Computed values

- TaSi2 (No. 180), diffusion of interstitial Cr: DFT (r2SCAN) Bader charge of Cr in the lowest-energy configuration -0.59 e, magnetic moment of the chromium atom in the minimum-energy configuration 0 Bohr magnetons, relaxation volume in the lowest-energy state 16.8 Å³, minimum Cr-Si distance in the ground state 2.14 Å, minimum Cr-Ta distance in the ground state 2.59 Å